Calculated properties

Calculations on In2Al2As3P [P1] with PET-OMat-S (machine-learned potential) yield an energy difference ΔE with respect to the Fmm2 ordered configuration of 0.942 meV atom⁻¹.

Calculations on InGaAl2As2Sb2 [C2] with SCAN (remark: doubtful: it includes the strain energy of another functional's geometry) yield an energy difference ΔE with respect to the Fmm2 ordered configuration of -0.499 meV atom⁻¹.

With HSEsol, we obtain for Na3PS2Se2 [P21] (remark: doubtful: it includes the strain energy of another functional's geometry) an energy difference ΔE with respect to the Fmm2 ordered configuration of 6.117 meV atom⁻¹.